Computed values

## HfTe in P-6m2, neutral Hf self-interstitial, 36-atom cell, Te-rich
HSE results
remark: doubtful: it includes the strain energy of another functional's geometry
defect formation enthalpy ΔHf: 7.35 eV

## Al5As4Ga2Sb3 in R3m, neutral vacant Sb site (site 3 of 3), 42-atom cell, from the pure elements
SevenNet-l3i5 (machine-learned potential) results
defect formation enthalpy ΔHf: 2.31 eV